Simulation summary

| Formula | Symmetry | Theory | Electron band mass [m_0] |
|---|---|---|---|
| BaV$_{2}$F$_{6}$ (barium vanadium fluoride) | P$\bar{3}$1m | r²SCAN+U | 0.57 |
| HgAsS$_{2}$Br | P2$_{1}$/m | r²SCAN+rVV10 | 0.18 |
| C$_{5}$H$_{7}$Cl$_{2}$N$_{5}$O | Pnma | r²SCAN+rVV10 | 3.10 |
| GdCmZr$_{2}$O$_{7}$ | Imma | r²SCAN | 0.72 |
| HfNb$_{6}$Cl$_{18}$ (hafnium niobium chloride) | R$\bar{3}$ | r²SCAN+rVV10 | 16.00 |
| C$_{12}$H$_{12}$CrO$_{6}$ | R3c | r²SCAN+rVV10 | 11.00 |
| Ba$_{2}$CuAgSb$_{2}$ (barium copper silver antimonide) | P$\bar{6}$m2 | r²SCAN+rVV10 | 0.47 |
| monoclinic Ba3La2UP6 | #12 | r²SCAN+rVV10 | 7.20 |
| TlLaTeSe | R3m | r²SCAN+rVV10 | 1.10 |
| SnGeVO6 | P42nm | r²SCAN+U | 4.10 |
| C$_{4}$H$_{8}$Cl$_{2}$O | C2/c | r²SCAN+rVV10 | 6.30 |
| Na$_{5}$AgCl$_{6}$ (sodium silver chloride) | C2/m | r²SCAN | 0.45 |
| Hf2WO4(PO4)2 | Pbcn | r²SCAN | 3.60 |
| Ba$_{3}$CuSb$_{2}$O$_{9}$ | C2/m | r²SCAN | 0.36 |
| KHg$_{2}$AlSe$_{4}$ (potassium mercury aluminum selenide) | I222 | r²SCAN+rVV10 | 0.24 |
| C$_{7}$H$_{5}$FeNO$_{5}$ | P2$_{1}$/c | r²SCAN+rVV10 | 3.30 |
| Ag$_{3}$(SO$_{4}$)Cl | P$\bar{4}$3m | r²SCAN | 0.40 |
| Co2As2O5 | P-1 | r²SCAN+U | 28.00 |
| NaGaP$_{2}$Se$_{6}$ | P$\bar{3}$1c | r²SCAN+rVV10 | 0.28 |
| Na$_{3}$Tl$_{3}$CrBr$_{8}$ (sodium thallium chromium bromide) | C2/m | r²SCAN+U+rVV10 | 3.20 |
| SrPdF$_{4}$ (strontium palladium fluoride) | Fddd | r²SCAN | 8.90 |
| RbLiZnCl$_{4}$ (rubidium lithium zinc chloride) | P2$_{1}$/m | r²SCAN+rVV10 | 0.48 |
| BaSrTe$_{2}$ (barium strontium telluride) | P4/mmm | r²SCAN+rVV10 | 0.37 |
| C$_{17}$H$_{18}$O$_{3}$S | P$\bar{1}$ | r²SCAN+rVV10 | 32.00 |